{"formula": "Pb3CdS2Se2(11-20) surface", "sg": "R-3m", "case": "d_slab = 8.3 Å", "xc": "HISS+SOC", "computed band gap [eV]": 2.0}
{"formula": "GaAl4N5", "sg": "I-4", "case": "(100) surface, 3.5 Å film", "xc": "HSEsol", "computed band gap [eV]": 1.6}
{"formula": "Nb6Ni7", "case": "slab model of the (10-11) surface, ~8 Å thick", "xc": "HSE", "computed band gap [eV]": 0.0}
{"formula": "cubic potassium hexafluorogermanate(110) surface", "case": "d_slab = 5.8 Å", "xc": "GAM", "computed band gap [eV]": 6.5}
{"formula": "KZnSb(11-20) surface", "sg": "P6_3/mmc", "case": "d_slab = 6.7 Å", "xc": "HSE", "computed band gap [eV]": 1.4}
{"formula": "Co3Zn(10-10) surface", "sg": "R-3m", "case": "d_slab = 4.3 Å", "xc": "HSEsol", "computed band gap [eV]": 0.0}
{"formula": "Te2O2SeS", "sg": "Pm", "xc": "r²SCAN", "computed band gap [eV]": 1.8}
{"formula": "ZnAlPS", "sg": "R3m", "case": "(11-20) surface, 17.2 Å film", "xc": "mTASK", "computed band gap [eV]": 3.1}